DFT results

GGA-PBEsol gives ZrRhBi (F-43m) a bulk elastic modulus of 137 GPa.